silicon nitride (Si3N4) (P31c, trigonal), α-Si3N4 prototype, [0001] tension, other five stress components relaxed | r2SCAN | length of the most stretched Si–N bond at 0% tensile strain 1.737 angstrom | length of the most stretched Si–N bond at 1% tensile strain 1.743 angstrom | length of the most stretched Si–N bond at 2.5% tensile strain 1.752 angstrom | length of the most stretched Si–N bond at 5% tensile strain 1.769 angstrom | length of the most stretched Si–N bond at 7.5% tensile strain 1.788 angstrom | length of the most stretched Si–N bond at 10% tensile strain 1.809 angstrom